DFT results

DFT (PBEsol) gives a single Mo adatom on W(110) with Al in a quarter of its top layer (remark: the same calculation in r2SCAN+rVV10 missed its lab check on metal adatoms; the added element's arrangement is assumed) an adatom binding energy relative to the free atom (negative = bound) of -5.961 eV. DFT (PBEsol) predicts that a Si adatom on Al(111) (remark: not checked against measurements) has an adatom binding energy relative to the free atom (negative = bound) of -4.351 eV.